Computed values

Nb2 O12 Sr6 Zn1 (C2/m) / r2SCAN / formation energy: -3.00 eV per atom
Ba6 Pt1 S5 (C2/m) / r²SCAN and r²SCAN+rVV10 / highest polar longitudinal frequency: 249 cm-1
Ca2 F8 Sn1 Zn1 (P2/m) / HSE06 / electronic permittivity: 2.57 / refractive index: 1.60 / birefringence: 0.030 / reflectance below the gap: 0.054 / electronic polarisability: 13.3 Å³ per formula unit
chalcopyrite CdSnSb2, at 300 K / r²SCAN+rVV10 / lattice thermal conductivity (a): 5.2 W/(m K) / lattice thermal conductivity (b): 5.2 W/(m K) / lattice thermal conductivity (c): 5.4 W/(m K)
Ca3 Ni3 O8 Pd1 (R-3m) / r²SCAN+U / vibrational free energy (50 K): 62 meV/atom / vibrational free energy (100 K): 61 meV/atom / vibrational free energy (200 K): 54 meV/atom / vibrational free energy (298 K): 39 meV/atom / vibrational free energy (600 K): -45 meV/atom / vibrational free energy (1000 K): -213 meV/atom
α-ferrous sulfate (Cmcm), at 600 K / r²SCAN+U / median free path (heat carriers): 6.3 nm / median speed (heat carriers): 2.9 km/s / median lifetime (heat carriers): 2.1 ps
EuCdB5O10 (P21/c), at 600 K / r2SCAN / lattice thermal conductivity (a): 2.0 W/(m K) / lattice thermal conductivity (b): 1.9 W/(m K) / lattice thermal conductivity (c): 1.6 W/(m K)
Hg1 Se3 Zn2 (Cc) / r²SCAN+rVV10 / highest phonon frequency: 241 cm-1 / highest longitudinal phonon frequency at gamma: 241 cm-1 / mean phonon frequency: 138 cm-1 / Debye temperature of the mean phonon frequency: 264 K / widest phonon gap: 0 cm-1 / zero point energy: 25.6 meV/atom